{"formula": "Ta-Pd compound TaPd", "sg": "P4/mmm, No. 123", "xc": "EAM (force field)", "remark": "doubtful: it relaxed to a cell whose proportions differ from the given one's by over 8%", "lowest optical phonon at the zone centre (negative if imaginary) [cm⁻¹]": 83.21}
{"formula": "MgPbF6 (magnesium lead fluoride)", "sg": "Fm-3m, No. 225", "xc": "PET-MAD-S 1.6 (machine-learned potential)", "lowest optical phonon at the zone centre (negative if imaginary) [cm⁻¹]": -74.95}
{"formula": "ZrSiGe2O8", "sg": "Immm", "case": "at 5 GPa", "xc": "HSE06", "lowest optical phonon at the zone centre (negative if imaginary) [cm⁻¹]": -166.7}
{"formula": "Y-Cu-Au compound YCuAu4", "sg": "R3m, No. 160", "xc": "PBEsol", "lowest optical phonon at the zone centre (negative if imaginary) [cm⁻¹]": 34.19, "resistivity from phonons at 300 K (in the basal plane) [μΩ cm]": 52.89, "resistivity from phonons at 300 K (along c) [μΩ cm]": 44.74, "electron-phonon coupling constant λ": 0.501, "electrons' mean free path at 300 K [nm]": 4.532}